Computed values

gas-phase protolysis Cu(hfac)(vtms) + N2H4 → Cu(NH2NH)(vtms) + Hhfac, Hhfac: hexafluoroacetylacetone (enol), hfac: hexafluoroacetylacetonate, vtms: vinyltrimethylsilane, SiC5H12; ωB97X-D3(BJ); length of the reacting Cu–O bond in the first reactant: 1.97 angstrom; Mayer bond order of the first reactant's reacting copper–oxygen bond: 0.84; Hirshfeld partial charge on the Cu atom of the first reactant: 0.46 e; r(H-N) for the reacting bond of reactant 2: 1.02 angstrom; Mayer bond order of the reacting H-N bond in the second reactant: 0.99